Simulation summary

Calculations on an ordered monolayer of the thiol C6H6S (R-SH → RS* + ½ H2, R = phenyl) on pristine (110) facet of W with rev-vdW-DF2 (remark: not checked against measurements; a small difference, which magnifies errors; at one density or more, a ring has leant over, and binds through its carbons) yield a differential reaction energy per molecule from 3.54 to 4.04 molecules/nm² (negative = favorable) of -2.6 eV and a differential reaction energy per molecule from 4.04 to 4.72 molecules/nm² (negative = favorable) of -2.3 eV.
Calculations on a surface O atom (bonded to H and 2 La; accepting an H bond from O, donating an H bond to O; 0.4 Å below the adsorbate-free surface's top heavy atom) beside the adsorbed product of the step OH* + H2O2 → OOH* + H2O on hydroxylated hexagonal La2O3(0001), with 10.0 OH per nm² (coverage 0.83 per nm²) with r2SCAN ΔSCF on r2SCAN+rVV10 geometries (remark: its lab check passed, but had no case like this; one of several forms of this termination; the surface is metastable, as it has a lower form; the substrate's O line converged slowly; the product may have lower forms) yield an initial-state O 1s chemical shift referenced to the substrate signal of 1.02 eV.
With DFT (PBEsol), we obtain for the solute Ga on the (111) surface of Cu (space group Fm-3m) (unreconstructed, with the B step (close-packed, with a triangular microfacet), on the vicinal (332) surface with terraces 11.7 Å wide, one Ga per 7.6 Å of step, with Ga attached to the step as an adatom) (remark: converged only to about 0.04 eV) a work function change relative to the clean surface of 0.02 eV.
With r2SCAN on HSE06 geometries, we obtain for a Mn atom occupying a Hf lattice site in ordered Hf₀.₅Zr₀.₅O₂ (space group Pc) (polar orthorhombic phase, Hf and Zr in alternate (001) planes, charge 0, spin 3/2, about C1 symmetry, nucleus: O with 1 Mn at 1.90 Å, 1 Hf at 2.07 Å and 1 Zr at 2.21 Å, 1.9 Å from the atom with the most spin) (remark: in a test radical the isotropic part was over 25% off the all-electron value) a ¹⁷O isotropic hyperfine coupling constant of -0.36 MHz and a uniaxial hyperfine constant b of the oxygen-17 nucleus (A∥ = a + 2b) of 3.51 MHz.
Calculations on an O vacancy near the interface of amorphous La2O3 on amorphous HfO2 (0.5 Å into the amorphous HfO2 from interface 1) with HISS (remark: one site in one model; the glass itself may hold the carrier; the same calculation in HSE06 missed its lab check) yield a thermodynamic transition level ε(0/-1) relative to the valence band maximum of amorphous La₂O₃ of 4.89 eV and a thermodynamic transition level ε(-1/-2) relative to the valence band maximum of amorphous La₂O₃ of 5.00 eV.
With ωB97X-D3(BJ), we obtain for the insertion Al(CH₃)₂Cl(g) + SiHCl(g) → Al(SiHCl₂)(CH₃)₂(g) an Al–Cl distance in the product (broken bond) of 3.61 Å, a Mayer bond order (MBO) of the cleaved Al–Cl bond in the product of 0.05, a length of the newly formed Al–Si bond in the product of 2.44 Å, a Mayer's bond order for the new aluminum-silicon bond in the reaction product of 0.80, a length of the newly formed Si–Cl bond in the product of 2.08 Å and a Mayer's bond order for the new silicon-chlorine bond in the reaction product of 1.08.
With r2SCAN meta-GGA, we obtain for an In atom (bonded to 5 O at 2.08 to 2.22 Å) in amorphous indium gallium zinc oxide with an atomic ratio of In:Ga:Zn = 1:1:4 (quenched structure 5, no defects) (remark: such values missed their lab check, which had only other elements; a learned potential made the glass) a ¹¹⁵In C_Q of -206 MHz and an electric-field-gradient (EFG) asymmetry η of 0.40.
With HSE06 hybrid DFT, we obtain for Mg on Si's site next to Si on N's site in β-Si3N4 (space group P63/m) (charge -2, spin 1/2, on the N site with 3 Si at a mean 1.74 Å, about Cs symmetry, nucleus: N with 2 Si at 1.64 to 1.65 Å and 1 Mg at 1.89 Å, 3.68 Å from the atom with the most spin) a ¹⁴N principal hyperfine coupling constant (smallest in magnitude) of 4.04 MHz, a nitrogen-14 hyperfine interaction tensor eigenvalue with the middle absolute value of 4.04 MHz, a largest-magnitude principal value of the ¹⁴N hyperfine tensor of 6.14 MHz and a core-polarization contribution to the ¹⁴N isotropic hyperfine coupling constant of -0.50 MHz.
Calculations on Ta in place of one Si atom 4.5 Å below the Mo/Si-terminated tetragonal MoSi2(110) surface with BEEF-vdW on rescaled rev-vdW-DF2 geometries (remark: the same calculation in rev-vdW-DF2 missed its lab check on pure metals) yield a substitution energy of Ta for Si relative to bulk Ta and bulk Si of 2.20 eV.
With r2SCAN meta-GGA, we obtain for an In atom (bonded to 5 O at 2.06 to 2.28 Å) in amorphous In-Ga-Zn oxide (In:Ga:Zn = 10:1:1) (defect-free, quenched sample 7) (remark: such values missed their lab check, which had only other elements; a learned potential made the glass) a ¹¹⁵In C_Q of 220 MHz and an electric-field-gradient (EFG) asymmetry η of 0.37.
With r2SCAN meta-GGA, we obtain for an O atom (bonded to 2 In and 1 Ga; 2.82 Å from the defect) at an O vacancy holding one H (charge -1; as H on metal; the missing O was bonded to 2 In and 2 Zn; nearest metals Zn at 1.9 Å, In at 2.2 Å, In at 2.3 Å, Zn at 2.3 Å and Zn at 3.0 Å) in amorphous indium gallium zinc oxide with an atomic ratio of In:Ga:Zn = 3:1:1 (remark: not checked against measurements; a learned potential made the glass; it may ionize in a larger cell; metals trap two of the electrons, and in HSE06 such forms are almost never as stable as charge +1; without the cell's charged background, about 0.2 eV higher per unit of positive charge; with the core hole its sign may differ) an initial-state chemical shift of the O 1s binding energy from its mean in the defect-free film of -0.15 eV and an initial-state contribution to the O 1s binding energy shift, referenced to the same atom with no defect present of -0.11 eV.
With TASK on r2SCAN geometries, we obtain for InGaZnO4 (R3m) with Lu on 11.1% of the Zn sites (1.4×10²¹ cm⁻³) (crystal with Ga and Zn in separate layers, periodic array of neutral dopants, at the undoped r2SCAN lattice, no spin-orbit coupling) (remark: the same calculation in HSE06 missed its lab check) an optical band gap widening of the undoped host with the same number of electrons in the rigid-band model of 1.265 eV, a m*e,opt of the undoped host in the RBA at matched carrier density of 0.476 m_e and an unscreened plasma energy Ep for an equal density of conduction electrons in the frozen band structure of the undoped crystal of 1.99 eV.
Calculations on the band of the rock of CH3 bonded to C (mixed with the rock of CH2 bonded to C and O; the highest in wavenumber of 3 such; one mode per cell) at the reacting site after the step O-H* + SiMe3(OEt) → O-SiMe2(OEt)* + CH4 on amorphous SiO₂ slab bearing 4.1 OH per square nanometer of surface (lateral cell size 1.5 nm²) with DFT (PBEsol) (remark: such values missed their lab check in r2SCAN+rVV10; one small patch, and a learned potential made the glass; the product may have lower forms) yield a harmonic frequency of 1149 cm⁻¹.
Calculations on the reaction Ni(dmap)2(g) + Al(CH3CH(CH2)CH3)3(g) → NiAl(s) + 2 CH3N(CH3)CH2C(CH3)O(g) + 3 CH3C(CH2)CH3(g) + 5/2 H2(g) (dmap: 1-dimethylamino-2-propoxide) with RPBE//rev-vdW-DF2 (remark: this method missed its lab check, putting depositions too far uphill) yield a ΔE_elec of reaction of 0.27 eV, a free energy change of the reaction at 200 °C, 1 bar of each gas of -4.84 eV, a free energy change of the reaction at 300 °C, 1 bar of each gas of -5.74 eV and a free energy change of the reaction at 400 °C, 1 bar of each gas of -6.65 eV.
With r2SCAN meta-GGA, we obtain for substitutional As next to substitutional P in Ge-I (M_tot = 1 μ_B at q = +1, M_tot = 0 μ_B at q = 0, metastable state at q = 0) (remark: the pair isn't bound at some charges; such energies were too low in their lab check) a vertical excitation energy from the defect level to the CBM, initial charge state 0 of 0.32 eV and a vertical emission energy for radiative hole capture at charge state 0 of 0.13 eV.
With rev-vdW-DF2, we obtain for a lone gallium adatom on monolayer MoSe₂ (remark: the same calculation in r2SCAN+rVV10 missed its lab check on barriers) an adatom migration barrier for hopping in the most favorable direction of 0.133 eV.
With transition-state theory with Eckart tunneling on PW6B95-D3(BJ)//ωB97X-D3(BJ), we obtain for the gas-phase protolysis ReCl5 + CH3OH → Re(CH3O)Cl4 + HCl (remark: the same calculation in ωB97M-V missed its lab check on rates; strong spin-orbit coupling is left out) a base-10 logarithm of the limiting high-pressure rate constant k∞ in cm³ molecule⁻¹ s⁻¹ at 100 °C of -15.0, a base-10 logarithm of the limiting high-pressure rate constant k∞ in cm³ molecule⁻¹ s⁻¹ at 200 °C of -14.8, a base-10 logarithm of the limiting high-pressure rate constant k∞ in cm³ molecule⁻¹ s⁻¹ at 300 °C of -14.7 and a base-10 logarithm of the limiting high-pressure rate constant k∞ in cm³ molecule⁻¹ s⁻¹ at 400 °C of -14.5.
Calculations on SiH₂I₂ adsorbed at Ni/Si-terminated NiSi(111) with 0.6 nm⁻² of pre-adsorbed iPr-dad (1.54 nm² cell, iPr-dad: 1,4-diisopropyl-1,4-diazabutadiene) with RPBE//rev-vdW-DF2 (remark: the same calculation in rev-vdW-DF2 missed its lab check on clean surfaces; an adsorbed state may be short-lived) yield an adsorption energy E_ads (negative = bound) of -0.59 eV.
Calculations on the aqueous reaction Si(NHSiH₃)F₂-NHSiH₃ + H₃PO₄ + H₃O⁺ (Si–N cleavage, silicon nitride cluster model) (3 more waters included explicitly, 1 mol dm⁻³ etchant with its components already associated, proceeds associatively) with PBE0-D3(BJ)/SMD//B3LYP-D4 (remark: this method missed its lab check) yield a complexation free energy at 25 °C (reactant complex minus separated reactants) of 26.6 kJ/mol, a Gibbs free energy change at 25 °C from the separated reactants to transition state 1 (Si-O bond-forming step) of 50.3 kJ/mol, a G_rel of the 1st intermediate (adduct, T = 25 °C, referenced to separated reactants) of 14.3 kJ/mol, a ΔG(IM2) relative to isolated reactants (adduct, T = 25 °C) of -2.4 kJ/mol and a free energy of the product complex with respect to the isolated reactants at 25 °C of -43.3 kJ/mol.
Calculations on the reaction Ir(EtCp)(chd)* → Ir(EtCp)* + chd* on Ir(211) precovered with 7.7 NH per nm² (1.82 nm² cell, chd: 1,3-cyclohexadiene) with harmonic transition-state theory on RPBE//rev-vdW-DF2 (remark: the barrier may be too high, as the path starts above the reactants' lowest state; may be too fast, as any rise to the separated fragments isn't counted) yield a log10 of the reactive uptake coefficient at 300 °C, excluding site blocking by the layer of -34.1.
Calculations on an ordered monolayer of the thiol C2H6S (R-SH → RS* + H*, R = ethyl, H* on a surface anion) on adsorbate-free GaN(101̄0) (coverage 3.04 molecules nm⁻², 1 per surface cell) with r2SCAN+rVV10 on rev-vdW-DF2 geometries (remark: not checked against measurements) yield a reaction energy per molecule relative to the uncoated surface and gas-phase molecules (negative = favorable) of -3.06 eV.
With r2SCAN meta-GGA, we obtain for O interstitial in 4:2:3 (In:Ga:Zn) amorphous In-Ga-Zn oxide (charge -1, with O bonded to Zn at 1.98 Å, In at 2.20 Å, In at 2.35 Å, In at 2.51 Å) (remark: a learned potential made the glass) a Bader charge on that O atom of -1.04 e.
With HSE06 ΔSCF on r2SCAN geometries, we obtain for an In atom (neighbours O at 2.07, 2.19, 2.24, 2.29, 2.48 and 2.63 Å; H at 1.91 Å; nearest metal Ga at 3.20 Å; 1.91 Å from the defect) at an O vacancy holding one H (charge +1; as H on metal; the missing O was bonded to 3 In and 1 Ga; nearest metals In at 2.3 Å, In at 2.4 Å, Ga at 2.4 Å, In at 2.5 Å and Ga at 2.8 Å) in amorphous indium gallium zinc oxide with an atomic ratio of In:Ga:Zn = 2:3:1 (remark: not checked against measurements; a learned potential made the glass; without the cell's charged background, about 0.2 eV higher per unit of positive charge) a XPS chemical shift ΔEb of the In 3d level relative to its mean in the defect-free film of 0.05 eV.
With r2SCAN+rVV10, we obtain for a bilayer of HfSSe (Se-Hf-S from the bottom) on HfSSe (S-Hf-Se from the bottom) with its upper layer shifted 5/12 of the cell's long diagonal from AbC CbA stacking (sites lettered from the bottom, anions in capitals, AbC AcB is at 1/3) (remark: not checked against measurements) a relative stacking energy (AbC AcB set to zero) of 7.32 meV per unit cell, an interlayer distance between facing atomic planes of 3.256 Å and an electrostatic potential offset between vacuum plateaus (top minus bottom) of 43.5 mV.
With harmonic transition-state theory on optB88-vdW//rev-vdW-DF2, we obtain for the PH₃* → PH₂* + H* step on the (101) face of Al/Cu-terminated θ-CuAl₂ (remark: the same calculation in rev-vdW-DF2 missed its lab check on barriers) a log10 of the rate constant of the forward reaction in s⁻¹ at 200 °C of 5.6, a log10 of the rate constant of the forward reaction in s⁻¹ at 300 °C of 6.8, a log10 of the rate constant of the forward reaction in s⁻¹ at 400 °C of 7.7, a log10 of the backward rate constant in site⁻¹ s⁻¹ at 300 °C and unit coverages of 2.8 and a log10 γ at 300 °C, γ = reaction probability per gas-surface collision of -4.4.
With HSE06 hybrid DFT, we obtain for an O vacancy in amorphous In-Sn oxide (In:Sn = 9:1) (mean over sites) (remark: a learned potential made the glass; probably too shallow; leaves out levels buried in the valence band, so may be too shallow; some of its traps are shallow in r2SCAN, and may ionise in a larger cell) an ε_def − E_CBM (occupied Kohn-Sham level), q = 0 of -0.65 eV.
Calculations on the elementary step SiH₃Cl* → SiH₂Cl* + H* on the F-precovered (10.2 per nm²) Si-terminated IrSi(011) surface, axes b < a < c (simulation cell of 1.57 nm² in the surface plane) with rev-vdW-DF2 (remark: the layer has a lower arrangement that the search missed; the saddle has no imaginary mode on a rigid slab; the surface itself rearranges; counts from the reactant's rearranged layer; the top may be too high, as its layer is in a higher form than the reactant's; the search may have missed a lower arrangement of the layer; may include a further rebuilding of the surface; DFT didn't follow the whole path) yield a stretched Si-H bond length in the TS geometry (bond breaking) of 1.61 Å, a net adsorbate charge at the transition state from Bader analysis of 0.26 e and a zero-point energy correction to the forward activation energy of 0.00 eV.
Calculations on a Ba atom occupying a Hf lattice site next to interstitial H in baddeleyite-type HfO₂ (net spin moment: 1 μB for charge -2, 0 μB for charge -3) with HISS (remark: one charge is never the lowest (negative U); this method missed its lab check) yield a (-3/-2) charge transition level above the VBM of 3.07 eV and a (-3/-2) charge transition level below the CBM of 3.50 eV.
With r2SCAN + transition-state theory with a kT/h prefactor, we obtain for a regular Si–O bond near the interface of orthorhombic-phase HfO₂(100) on amorphous SiO₂ (0.6 Å into the amorphous SiO2 from interface 1, total charge 0, reaction: Si-O + H2 → Si-H + H-O) (remark: one path at one site in one model; may include a change elsewhere in the stack; not checked against measurements) a log10 kf (kf in s⁻¹, ZPE-corrected) at 125 °C of -24.6, a log10 kf (kf in s⁻¹, ZPE-corrected) at 400 °C of -9.0, a log10 kr (s⁻¹, ZPE-corrected, T = 125 °C) of 7.0 and a log10 kr (s⁻¹, ZPE-corrected, T = 400 °C) of 9.6.
With harmonic transition-state theory on r2SCAN+rVV10//rev-vdW-DF2, we obtain for breakdown of Ru(PF₃)₅ already adsorbed on ruthenium (0001) into Ru(PF₃)₄* and PF₃* (remark: the same calculation in rev-vdW-DF2 missed its lab check on barriers; the saddle is mainly another motion than the bond's breaking) a log10 γ at 300 °C, γ = reaction probability per gas-surface collision of -1.2.
With HSE06 on r2SCAN geometries, we obtain for an O atom (bonded to 3 Ga and 1 Zn; 2.54 Å from the defect) at an O vacancy (charge +2; the missing O was bonded to 2 Ga and 2 Zn; nearest metals Ga at 2.2 Å, Ga at 2.4 Å, Zn at 2.5 Å, Zn at 2.8 Å and Ga at 3.4 Å) in amorphous Ga-Zn-O with Ga:Zn = 5:1 (remark: such values missed their lab check; a learned potential made the glass) an oxygen-17 quadrupolar coupling C_Q of 1.95 MHz.
Calculations on the gas-phase silylation SiH2I2 + SiH2Cl2 → SiHCl2SiHI2 + H2 with PBE0-D3(BJ)//ωB97X-D3(BJ) (remark: not checked against measurements) yield a ΔHr(T = 298 K) of -3.9 kJ/mol.